GGA-PBE gives Ga6InAs3Sb4 (R3m) a density of 5.228 g/cm³, a mean distance to the nearest neighbour of 2.593 Å, a lattice constant a of 4.302 Å, a lattice constant c of 74.02 Å and a mean distance from the In site to its 4 nearest neighbours of 2.743 Å.

GGA-PBEsol predicts that Sr3Hf2TaO9 (P4/mmm) has a formation energy of -3.30 eV per atom.